β-Ga2O3 (C2/m, No. 12), vacant gallium site, charge +1, spin 1, on the Ga site with 4 O at a mean 1.84 Å, about C1 symmetry, nucleus: Ga with 5 O at 1.88 to 2.05 Å, part of the defect, 3.5 Å from the atom with the most spin
functional: r²SCAN on HSE06 geometries
remark: a lower, rearranged state exists; the state is in doubt
C_Q(⁶⁹Ga): -25.3 MHz
local spin population from Voronoi analysis: -0.002 electrons

hexagonal GaN, zinc atom occupying a gallium lattice site, charge 0, spin 1/2, about Cs symmetry, nucleus: Ga with 4 N at 1.92 to 1.96 Å, 3.28 Å from the atom with the most spin
functional: HSE06
C_Q(⁶⁹Ga): -7.44 MHz
asymmetry parameter η: 0.00
local spin population from Voronoi analysis: -0.001 electrons
s-projected spin magnetization within the atom's PAW sphere: -0.001 electrons
spin-up minus spin-down p occupation in the atom's PAW sphere: 0.001 electrons
d-orbital spin population in the atom's PAW sphere: 0.001 electrons